Simulation summary

1. Cu substituting for Mo at the coincidence interface of tetragonal MoSi2(110) with N-terminated wurtzite AlN(000-1), most stable site, one solute atom per 0.71 nm², matched at 4:9 surface cells, rotated by 0.1°, AlN strained by -2.8% and -3.1%: DFT (r2SCAN) (remark: an idealized interface, with no sites tried inside the AlN) nearest N neighbor distance of the Cu solute 1.99 Å, nearest Si neighbor distance of the Cu solute 2.50 Å, Q_Bader(Cu solute) 0.14 e, Hirshfeld spin moment of the Cu solute 0.00 μB, V_Vor(Cu solute) 14.0 Å³
2. interstitial Cu at the Σ3 (112)[1-10] symmetric tilt grain boundary in rock-salt TiN, optimal segregation site, A = 0.88 nm² per solute atom: DFT (r2SCAN) nearest N neighbor distance of the Cu solute 1.94 Å, nearest Ti neighbor distance of the Cu solute 2.57 Å, Q_Bader(Cu solute) 0.42 e, V_Vor(Cu solute) 9.6 Å³